{"formula": "Rb2TlInO4", "sg": "P2/m", "case": "+2% biaxial strain in the (010) plane, other dimensions held", "xc": "PBEsol", "remark": "without LO-TO splitting", "highest zone-center phonon frequency [cm⁻¹]": 431}
{"formula": "GaSe", "sg": "P63/mmc", "case": "started as NiAs type", "xc": "PBEsol+D3(BJ)", "remark": "doubtful: it includes the strain energy of another functional's geometry", "energy relative to the P63/mmc structure [meV/atom]": 102.1}
{"formula": "CaLa2Ir intermetallic", "sg": "R3m", "xc": "PBEsol", "lowest optical phonon at the zone centre (negative if imaginary) [cm⁻¹]": 55.26}
{"formula": "Nb3IrNi2", "sg": "P4/mmm", "xc": "vdW-DF2", "density of states within about 0.2 eV of the Fermi level [states/eV per atom]": 1.029}